DFT results

formula & space group & system & functional & remark & result \\
\hline
Ti4WCo3 & P4/mmm & (110) surface, 6.4 Å film & r2SCAN & - & specific surface energy 2.3 J m⁻² \\
cubic Pd$_3$Cu(111) & Pm$\bar{3}$m & 11.0 Å thin film & HISS & doubtful: it includes the strain energy of another functional's geometry & specific surface energy 1.3 J m⁻² \\
orthorhombic PbBrI & Pnma & Sb$_{Pb}$, 1-in-8 replacement & r2SCAN & - & lattice constant a 9.175 angstrom; unit-cell parameter b 4.460 angstrom; c-axis lattice parameter 10.88 angstrom; average of the 8 shortest interatomic distances from the doping site 3.401 angstrom; change in cell volume per atom 3.023 % \\
SnTaO3 & C2 & (100) surface, 10.3 Å film & HSE12 & doubtful: it includes the strain energy of another functional's geometry & specific surface energy 0.7 J m⁻² \\
monoclinic TaSn$_2$S$_4$Se$_2$ & C2/m & V$_{S}$ (q = 0) (next to 1 Sn and 2 Ta), supercell of 27 atoms & rVV10 & - & near-Fermi-level density of states (DOS, window half-width ≈ 0.4 eV) 0.350 states/eV per atom \\
monoclinic In$_5$P$_3$Sb$_2$ & C2 & V$_{In}$ (q = 0) (site 3 of 3), supercell size: 40 atoms, reference: pure elements & r2SCAN+SOC & doubtful: it includes the strain energy of another functional's geometry & E$_{form}$ 3.8 eV \\
Cd2Zn3S2Se3 & R3m & - & PBEsol & - & V/N 23 Å3/atom \\
antiferrodistortive SrTiO$_3$ & - & Co$_{Ti}$, 1-in-8 replacement & r2SCAN & - & lattice constant a 5.512 angstrom; c-axis lattice parameter 7.815 angstrom; average of the 6 shortest interatomic distances from the doping site 1.951 angstrom; change in cell volume per atom -0.354 % \\
tetragonal Cu$_6$TaNbSe$_8$ & I$\bar{4}$m2 & Sb$_{Se}$ (next to 3 Cu and 1 Ta), 1-in-16 replacement & PBEsol & - & energy of substitution 1.9 eV \\
monoclinic AsSeCl & C2/m & V$_{Se}$ (q = 0), supercell size: 36 atoms, reference: pure elements & optB88-vdW & doubtful: it includes the strain energy of another functional's geometry & E$_{form}$ 1.3 eV \\
tetragonal Au$_4$GaSnSb$_2$(100) & I4/mmm & 11.2 Å thin film & PBEsol & - & specific surface energy 0.5 J m⁻² \\
K2P2O5F2 & C2/c & Sb substituting for P, 1 in 8 & HSE06 & - & computed largest E$_g$ near the Fermi energy 5.137 eV; computed occupied-unoccupied gap 5.137 eV \\